formula & symmetry & system & functional & smallest ħω of the three localized F modes in a rigid host lattice [meV] & ħω_2 of F in the frozen host (ω$_{1}$ ≤ ω$_{2}$ ≤ ω$_{3}$) [meV] & highest vibrational mode energy ħω of F (host atoms fixed) [meV] \\
\hline
Ta (tantalum) & Im-3m & F bound to a monovacancy, F adjacent to 5 Ta & DFT (r2SCAN) & 26 & 26 & 40 \\
NiSi (nickel monosilicide) & Pnma & F$_{\mathrm{i}}$, a further low-energy site, F surrounded by 1 Si and 3 Ni, offset 1.02 Å from the closest undisplaced Si position & DFT (r2SCAN) & 27 & 43 & 63 \\